First-principles data

Nb2VCN2 [I4/mmm] / PET-OMat-S (machine-learned potential) / formation energy: -0.8 eV per atom
alpha-TiO [C2/m] / PBEsol / density of states N(E) averaged over approximately E_F ± 0.2 eV: 0.392 states/eV per atom
AlBNAs [R3m, no. 160], (11-20)-oriented surface, film thickness 9.8 Å / PBEsol / mean NN distance: 1.739 Å / film thickness t from the outermost nuclear positions: 8.871 Å / shortest interatomic contact: 1.418 Å
Nb3TaC4 [Pm-3m, no. 221] / WC / density of states N(E) averaged over approximately E_F ± 0.4 eV: 0.362 states/eV per atom